DFT results

optB88-vdW//rev-vdW-DF2 predicts that the cleavage of adsorbed CH3CH2CHC into adsorbed CH3CHCHC and one H adatom on the Si-terminated (021) face of TiSi2 in the C49 structure (lattice constants ordered a < c < b) (remark: not checked against measurements) has a reaction energy with each species adsorbed separately of -0.19 eV. DFT (r2SCAN) gives an O atom (bonded to 1 In and 2 Ga; 3.30 Å from the defect) at interstitial H (charge +1; as a hydroxyl; nearest metals Zn at 2.4 Å, Zn at 2.4 Å, Zn at 2.4 Å, Ga at 2.4 Å and In at 2.7 Å) in amorphous InGaZnO4 of low density (5.53 g/cm³) (remark: such values missed their lab check; a learned potential made the glass) a ¹⁷O QCC (C_Q) of 5.33 MHz and an EFG asymmetry parameter η of 0.59. DFT (r2SCAN) gives a nitrogen interstitial defect in c-In2O3 (charge 0, C1 symmetry, local vibrational mode: the 2nd highest of 3, an asymmetric In-N-In stretch) (remark: may lie within the host's longitudinal optical band) a mode kinetic energy fraction on the defect N of 0.59, a fraction of the mode's kinetic energy on one In atom 2.13 Å from the defect N atom of 0.03, a kinetic energy distribution (KED) fraction for one oxygen atom in the vicinity of the defect of 0.03 and an angle between ⟨110⟩ and the displacement of the defect N atom of 23 degrees. PBEsol ΔSCF on r2SCAN+rVV10 geometries predicts that an O atom (bonded to C; O-C 1.20 Å) of intact adsorbed CoCp(CO)2 on Ir(111)-(2×2) with 0.25 ML of O in fcc sites (adsorption density 0.98 nm⁻²) (remark: its lab check passed, but had no case like this; partly dissociated, with a bond stretched by over 18%; at best metastable, as a reacted form is lower; a bond of the surface opens) has an EB(O 1s) (EF = 0, calibrated to one experimental line) of 530.07 eV. DFT (r2SCAN) predicts that an In atom (with a share of the trapped electrons; neighbours O at 2.19, 2.28, 2.34 and 2.63 Å; nearest metal In at 3.36 Å; 1.83 Å from the defect) at an O vacancy (charge 0; the missing O was bonded to 2 In and 2 Zn; nearest metals In at 1.8 Å, In at 2.2 Å, Zn at 2.4 Å, Zn at 3.0 Å and Zn at 3.4 Å) in amorphous In-Ga-Zn oxide (In:Ga:Zn = 1:1:4) (remark: not checked against measurements; a learned potential made the glass; it may ionize in a larger cell; with the core hole its sign may differ) has an In 1s XPS binding energy shift (initial-state approximation) referenced to the mean of all In sites in the defect-free film of 0.55 eV and an initial-state indium 1s core-electron binding energy minus that of the same atom without the defect of 0.16 eV. DFT (PBEsol) predicts that 4-atom copper cluster on the (111) surface of silicon, each top Si atom capped by one H (best structure from the search, no reaction with the substrate) (remark: the same calculation in r2SCAN+rVV10 missed its lab check; rests on an intact structure that is metastable against reacting with the surface) has an E_f/atom, referenced to the bulk metal of 1.39 eV, an E_bind per atom, free-atom reference (positive = stable) of 2.69 eV and a binding energy relative to separate adsorbed clusters of 2 and 2 atoms (positive if bound) of 2.01 eV. harmonic transition-state theory on RPBE//rev-vdW-DF2 gives the CH2NH* → CH2* + NH* step on Si-terminated RhSi(011), MnP prototype, with b < a < c a log10 of the forward rate coefficient in s⁻¹ at 200 °C of -1.9, a log10 of the forward rate coefficient in s⁻¹ at 300 °C of 0.9, a log10 of the forward rate coefficient in s⁻¹ at 400 °C of 2.8, a log10(k_rev/s⁻¹) at 300 °C, per site at unit coverages of 5.9 and a log10 of the reactive sticking coefficient at 300 °C of -10.7. DFT (r2SCAN) predicts that the oxygen-containing Σ = 3 (110) twist boundary in body-centred cubic Mo (interstitial dopant, areal concentration 2.37×10¹⁸ m⁻²) has a shortest O–Mo interatomic distance of 2.03 Å, a q_Bader(O solute) of -1.29 e and a solute-induced expansion normal to the boundary (relative to the clean boundary) of 0.12 Å. DFT (r2SCAN) predicts that a Ga atom (bonded to 4 O; to 5 O without the defect; 2.26 Å from the defect) at an O vacancy (charge +2; the missing O was bonded to 2 In and 1 Ga; nearest metals In at 2.0 Å, In at 2.2 Å, Ga at 2.3 Å, In at 3.6 Å and Zn at 3.8 Å) in non-crystalline In–Ga–Zn oxide with [In]:[Ga]:[Zn] = 10:1:1 (remark: such values missed their lab check; a learned potential made the glass; includes a lasting rearrangement of the glass) has a ⁷¹Ga quadrupolar coupling constant C_Q of -13.0 MHz and an EFG asymmetry parameter η of 0.81. ωB97X-D3(BJ) predicts that gaseous Mo(CO)4(NMe3)⁻ (doublet, anion of: tetracarbonyl(trimethylamine)molybdenum) has a smallest molybdenum–carbon internuclear separation (central atom to ligand) of 1.920 Å, a longest Mo(center)–C(ligand) distance of 2.020 Å, a r(Mo-N) of 2.395 Å, a smallest C–Mo–C bond angle of 88 degrees, a θ_max(C–Mo–C) of 165 degrees and a min ∠C-Mo-N of 91 degrees. PBEsol ΔSCF on r2SCAN+rVV10 geometries predicts that a C atom (bonded to 3 H and Al; C-Al 1.95 Å) of intact adsorbed AlMe2(OiPr) on surface of dried amorphous SiO2, with exposed Si atoms under strain and 1.4 free OH per square nanometre (adsorption density 0.69 nm⁻²) (remark: not checked against measurements; one small patch, and a learned potential made the glass; the surface is metastable, as it has a lower form; at best metastable, as a reacted form is lower) has a C 1s core-level shift (CLS) referenced to C coordinated by 3 H and Al in the free Al(CH3)2(OiPr) molecule of -0.07 eV. RPBE//rev-vdW-DF2 gives an adlayer of atomic O on Al/Rh-terminated RhAl(110) (1.01 nm² cell) (remark: not checked against measurements) an E_f per adsorbate at 1.0 nm⁻² (average, referenced to O2(g)) of -2.49 eV, an E_f per adsorbate at 4.0 nm⁻² (average, referenced to O2(g)) of -2.65 eV, an E_f per adsorbate at 5.9 nm⁻² (average, referenced to O2(g)) of -2.59 eV and an E_f per adsorbate at 7.9 nm⁻² (average, referenced to O2(g)) of -2.55 eV.